Computed values

trigonal Hg₃Zn₃S₂Se₄ in P3m1, gallium replacing zinc (Ga_Zn) (site 2 of 3), 1 in 12 by HSE06 hybrid DFT => theoretical maximum bandgap in the neighbourhood of the Fermi energy 0.446 eV, theoretical electronic gap between occupied and empty levels 0.000 eV
ScCo6Ge4Si2 in P6/mmm by PET-OMat-S (machine-learned potential) => B_0 169 GPa
tetragonal intermetallic PtCu₄ in I4/mmm by HSE06 hybrid DFT => theoretical bandgap 0.00 eV
cubic thallium rhenium chloride (Tl₂ReCl₆) in Fm3̄m, oxygen replacing chlorine (O_Cl), 1 in 24 by DFT (PBEsol) (remark: not the ground state) => theoretical maximum bandgap in the neighbourhood of the Fermi energy 0.338 eV, theoretical electronic gap between occupied and empty levels 0.338 eV
monoclinic beryllium phosphide (BeP₂) in P2₁/c by HSEsol => theoretical direct gap E_g,dir 1.696 eV
trigonal rubidium sodium lead arsenide (RbNaPb₂As₂) in P3m1, (112̄0) face, 4.3 Å film by MS1 => conduction band minimum below the vacuum level 1.98 eV
intermetallic Sr₂Sn₂Bi, film with its surfaces parallel to the (110) planes, about 9 Å thick (on the ordered crystal's own axes), with Ge for the outermost Sn by DFT (PBEsol) => E_vac − E_F 2.99 eV
tetragonal rubidium palladium silver fluoride (Rb₂PdAgF₆) in I4/mmm by PBEsol+DMFT => largest lasting magnetic moment of any d shell in the paramagnetic regime 1.178 μ_B, maximum instantaneous local moment of a d shell 1.565 μ_B
(112̄0) rhombohedral B₂PSb surface in R3m, 6.9 Å film by rSCAN => conduction band minimum below the vacuum level 4.76 eV
PdAu in Pmma, (100) surface, 11.7 Å film by DFT (PBEsol) => DOS within ~0.2 eV of E_F 0.851 states/eV per atom
FeCo2Ga in Fm-3m, (110) surface, 8.0 Å film by HSE06 hybrid DFT (remark: doubtful) => spin polarisation near the Fermi level 22.40 %
Ti2W in I4/mmm, (110) surface, 11.3 Å film by optB88-vdW => E_vac − E_F 4.71 eV
rhombohedral LaTlSeTe in R3m by DFT (PBEsol) => lowest ω_opt(Γ) (< 0 if imaginary) 45.16 cm-1
intermetallic NbW₈, film with its surfaces parallel to the (100) planes, about 10 Å thick, with Mo for the outermost W by DFT (PBEsol) => theoretical bandgap 0.00 eV
hexagonal intermetallic MnCo₃ in P6̄m2 by PET-OMat-S (machine-learned potential) => formation energy from the elements 0.04 eV/atom
orthorhombic GeSe, cadmium replacing germanium (Cd_Ge), 1 in 16 by r2SCAN+rVV10 => unit cell dimension a 11.05 Å, length of lattice vector b 3.813 Å, cell length c 4.529 Å, avg. dopant–NN distance (3 neighbors) 2.652 Å, volume change per atom 0.214 %
monoclinic strontium magnesium tin nitride (SrMg₃SnN₄) in Cm, (010) face, 3.4 Å film by r2SCAN meta-GGA => ionisation energy 3.62 eV
tetragonal titanium telluride (Ti₃Te₂) in I4/mmm, two-dimensional crystal, 1 layer by rVV10 => formation energy from the elements -0.39 eV/atom
monoclinic UB₂O₆ in C2, two-dimensional crystal, 3 layers by r2SCAN+D3(BJ) => ionisation energy 8.28 eV
monoclinic uranium ruthenium silicide (URu₂Si₂) in C2/m, zirconium replacing uranium (Zr_U), 1 in 6 by MACE-MPA-0 (machine-learned potential) => energy of substitution -0.50 eV
TiSn2S6, V substituting for Sn in a sheet, 12.5% V by N12-SX (remark: doubtful) => theoretical maximum bandgap in the neighbourhood of the Fermi energy 1.316 eV
tetragonal hafnium cobalt arsenide (HfCo₄As₂) in P4₂/mnm, (100) face, 10.4 Å film by HISS (remark: doubtful: it includes the strain energy of another functional's geometry) => γ_surf 1.18 J/m²
tetragonal intermetallic HfTi₃Ir₂Al₁₆ in I4mm by PET-OMat-S (machine-learned potential) => B_0 111 GPa
(100) tetragonal intermetallic Zr₆AuAg surface in I4/mmm, 6.7 Å film by DFT (PBEsol) => E_vac − E_F 3.89 eV
triclinic radium iodide (RaI₄) in P1̄, tellurium replacing iodine (Te_I) (site 2 of 4), 1 in 24 by HSE06 hybrid DFT => total spin magnetic moment of the cell 1 μ_B, largest atomic spin magnetic moment 0.567 μ_B
(0001) hexagonal intermetallic Pd₃Ni surface in P6₃/mmc, 6.6 Å film by DFT-LDA => magnetization M 0.47 μB/atom
rhombohedral intermetallic CaCu₃ in R3̄m by DFT (PBEsol) => cell volume per atom 17.6 Å³/atom
(100) orthorhombic intermetallic LaAuAl surface in Imm2, 9.2 Å film by r2SCAN meta-GGA => γ_surf 1.25 J/m²
cubic lanthanum hafnium oxide (La₂Hf₃O₉) in I23, scandium replacing hafnium (Sc_Hf), 1 in 6 by vdW-DF-cx (remark: doubtful: it includes the strain energy of another functional's geometry) => energy of substitution 2.41 eV
orthorhombic palladium tin phosphide (Pd₇SnP₂) in Fmmm, (110) face, 4.0 Å film by HISS (remark: doubtful) => DOS within ~0.2 eV of E_F 0.370 states/eV per atom
LaZnNiGe2 in I-4m2, (100) surface, 8.3 Å film by vdW-DF2 => theoretical bandgap 0.00 eV
CeSbTe, (001) film, about 9 Å thick by WC => largest atomic spin magnetic moment 0.600 μ_B